* Zn3MgCa2Si4 (P-4m2, #115): r2SCAN ε2 at 3 eV excluding the intraband (Drude) term 26, ε2 at 5 eV excluding the intraband (Drude) term 6.9
* TcNiBa2O6 (R-3m, #166): r2SCAN+U me* in the ab plane 7.2 m0, effective mass of electrons along the crystallographic c axis 6.7 m0
* Zn3YCs2F12 (R-3m, #166): r2SCAN real part of the dielectric function at 633 nm 1.5, imaginary part of the dielectric constant at a wavelength of 633 nm 0.45
* ZnNiVO4 (C2221): r2SCAN+U bandgap pressure coefficient αP -7.8 meV/GPa, theoretical V(dE_g/dV) 1.45 eV, theoretical logarithmic volume derivative of the minimum direct bandgap 1.38 eV, d(log moment)/d(log volume) 0.12, bulk modulus B 186 GPa